## HfTi7Si8 in Fmmm, +2% biaxial strain in the (100) plane
r2SCAN meta-GGA results
N(E) within ~0.4 eV of E$_{F}$: 0.550 states/eV per atom
strain-induced change in total energy: 6.786 meV/atom
average in-plane normal stress (+ tensile, − compressive): 3.774 GPa